cubic CuNiTe(110) surface (space group F-43m), film 10.2 angstroms in thickness by DFT (PBEsol) => density of states within about 0.2 eV of the Fermi level 0.495 states/eV per atom
cubic NbRb2Cl6 (space group Fm-3m) by WC => density of states within about 0.2 eV of the Fermi level 1.137 states/eV per atom
tetragonal AlPt5Mg4(110) surface (space group P4/mmm), film 8.3 angstroms in thickness by DFT (PBEsol) => density of states within about 0.2 eV of the Fermi level 0.394 states/eV per atom
SnAg2Se3, (010)-oriented slab, ≈13-Å-thick layer, film plane {110} in the underlying cubic frame, outermost Se exchanged for Te by r2SCAN meta-GGA => density of states within about 0.2 eV of the Fermi level 0.142 states/eV per atom
rhombohedral NiPt2Ge4(11-20) surface (space group R-3m), film 9.8 angstroms in thickness by r2SCAN meta-GGA => density of states within about 0.2 eV of the Fermi level 0.441 states/eV per atom
Pt5NiCu6 (space group Immm), (001) surface, 5.7 Å film by PBEsol+SOC (remark: doubtful) => density of states within about 0.2 eV of the Fermi level 1.111 states/eV per atom
RuIr4 (space group I4/m), (110) surface, 4.3 Å film by HSE06 hybrid DFT => density of states within about 0.2 eV of the Fermi level 1.138 states/eV per atom
cubic Nb3Ti (space group Fm-3m) by HSE06 hybrid DFT => density of states within about 0.2 eV of the Fermi level 1.468 states/eV per atom, mean Fermi velocity 4.831 10⁵ m/s
orthorhombic Co4IrRu(010) surface (space group Amm2), film 7.8 angstroms in thickness by HSE06 hybrid DFT (remark: doubtful: the cells may be in different spin or electronic states, so their differences needn't come from the stated change) => density of states within about 0.2 eV of the Fermi level 0.332 states/eV per atom, spin polarisation near the Fermi level 11.95 %
cubic MnCrVGe(110) surface (space group F-43m), film 8.1 angstroms in thickness by r²SCAN+rVV10 (remark: doubtful) => density of states within about 0.2 eV of the Fermi level 0.524 states/eV per atom, spin polarisation near the Fermi level -1.87 %, largest spin moment on one atom 3.246 μB
tetragonal RuMnNbTi(110) surface (space group P4mm), film 15.0 angstroms in thickness by r2SCAN meta-GGA => density of states within about 0.2 eV of the Fermi level 0.502 states/eV per atom
hexagonal copper germanide (Cu3Ge) (space group P63/mmc), (10-11) facet, film 12.2 angstroms in thickness by PBEsol+D3(BJ) => density of states within about 0.2 eV of the Fermi level 0.313 states/eV per atom
monoclinic nickel monosilicide (NiSi) (space group C2/m) by DFT (PBEsol) => density of states within about 0.2 eV of the Fermi level 0.295 states/eV per atom, mean Fermi velocity 6.602 10⁵ m/s
CaCu8As4 (space group I4/m), (101) surface, 10.7 Å film by DFT-LDA => density of states within about 0.2 eV of the Fermi level 0.401 states/eV per atom
tetragonal GaRhV2(100) surface (space group I4/mmm), film 8.2 angstroms in thickness by DFT (PBEsol) => density of states within about 0.2 eV of the Fermi level 1.044 states/eV per atom
hexagonal ZnCoZr(10-10) surface (space group P-62m), film 11.7 angstroms in thickness by DFT (PBEsol) => density of states within about 0.2 eV of the Fermi level 0.809 states/eV per atom